Calculated properties

According to SevenNet-0 (machine-learned potential), Ge3Si3N8 (C2) has a lowest optical phonon frequency at Γ (imaginary shown as negative) of 170.2 cm-1.

According to PET-OMat-S (machine-learned potential), Pb2HfNbS6 (Pmm2) has a lowest optical phonon frequency at Γ (imaginary shown as negative) of 17.09 cm-1.

According to PET-MAD-S 1.6 (machine-learned potential), Si<sub>2</sub>GeSn (P-4m2) ((001)-plane biaxial strain: +2%, cell clamped out of plane) has a lowest optical phonon frequency at Γ (imaginary shown as negative) of 91.93 cm-1.

At the PBE level, Au<sub>2</sub>RbNa (Fm-3m) shows a lowest optical phonon frequency at Γ (imaginary shown as negative) of 28.88 cm-1.

According to PBEsol, AlInY<sub>2</sub>N<sub>4</sub> (P3m1) has a lowest optical phonon frequency at Γ (imaginary shown as negative) of 66.35 cm-1.

At the r²SCAN+D3(BJ)-ATM level, Sn3Ge3N8 (Imm2) shows a lowest optical phonon frequency at Γ (imaginary shown as negative) of 112.7 cm-1.

At the PBE level, GaAlBAs3 (P3m1) (+0.8% biaxial strain in the (0001) plane) shows a lowest optical phonon frequency at Γ (imaginary shown as negative) of 60.61 cm-1.

At the REBO (force field) level, a sheet of MoS2 shows a lowest optical phonon frequency at Γ (imaginary shown as negative) of 282.5 cm-1.